Simulation summary

crystal, space group, system, functional, remark, result
wurtzite OZn, -, "lithium in an interstitial position neighboring a copper-for-zinc substitution (Li_i–Cu_Zn), charge +1, C1 symmetry, local vibrational mode: the highest of 2, mainly a stretch of O-Li", r²SCAN, "its lab check passed, but had no case like this; may lie within the host's longitudinal optical band", isotope shift Δω of the harmonic mode frequency for the ⁶Li defect relative to the ⁷Li defect 22.4 cm⁻¹; change in harmonic vibrational frequency on ¹⁸O labelling of one ¹⁶O lying 1.88 Å from the Li of the defect -9.7 cm⁻¹
3C-SiC, F-43m, "interstitial C, 3C polytype, charge +1, D2 but nearly D2d symmetry, local vibrational mode: the only one, mainly a stretch of C-C", r²SCAN, -, "¹²C→¹³C isotope shift of the harmonic frequency for the defect's C atom -30.7 cm⁻¹; Δω_harm (¹²C→¹³C, one C at 1.31 Å from defect C) -30.7 cm⁻¹"
hexagonal La2O3, P-3m1, "interstitial H next to interstitial O, charge -1, at a 6-fold site of O, C2h symmetry, local vibrational mode: the 3rd highest of 5", r²SCAN, the structure may be metastable in r2SCAN, change in harmonic wavenumber upon deuteration at the defect's H site -287.7 cm⁻¹; ratio of harmonic wavenumbers before and after replacing the H atom in the defect with deuterium 1.359
alpha-quartz GeO2, P3121, "Si on Ge's site next to Si on Ge's site, charge 0, C1 symmetry, local vibrational mode: the 15th highest of 16, in a phonon gap", r²SCAN, "its lab check passed, but had no case like this", "Δω_harm (²⁸Si → ³⁰Si, both defect Si atoms) -1.9 cm⁻¹"
zinc-blende AlAs, -, "hydrogen in an interstitial position neighboring a carbon-for-arsenic substitution (H_i–C_As), charge 0, C3v symmetry, local vibrational mode: the highest of 9, mainly a stretch of C-H", r²SCAN, -, change in harmonic wavenumber upon deuteration at the defect's H site -721.4 cm⁻¹; ratio of harmonic wavenumbers before and after replacing the H atom in the defect with deuterium 1.366; ¹²C→¹³C isotope shift of the harmonic frequency for the defect's C atom -7.2 cm⁻¹
o-HfO2, Pca21, "scandium-for-hafnium substitution neighboring a nitrogen-for-oxygen substitution (ScHf–NO), charge +3, at a 3-fold site of O, C1 symmetry, local vibrational mode: the highest of 2", r²SCAN, "its lab check passed, but had no case like this", ν_harm(¹⁵N) − ν_harm(¹⁴N) for isotopic substitution of the defect N -22.9 cm⁻¹
wurtzite GaN, P63mc, "boron-for-gallium substitution neighboring an arsenic-for-nitrogen substitution (BGa–AsN), charge +4, C1 symmetry, local vibrational mode: the 5th highest of 5 found about its light atoms, in a phonon gap", r²SCAN, "its lab check passed, but had no case like this; further local modes may be missing", ¹¹B→¹⁰B isotope shift of the harmonic frequency for the defect's B atom 3.4 cm⁻¹
cubic O3Y2, Ia-3, "yttrium monovacancy neighboring a nitrogen-for-oxygen substitution (VY–NO), charge +4, C1 symmetry, local vibrational mode: the 2nd highest of 6", r²SCAN, "its lab check passed, but had no case like this", ν_harm(¹⁵N) − ν_harm(¹⁴N) for isotopic substitution of the defect N -32.5 cm⁻¹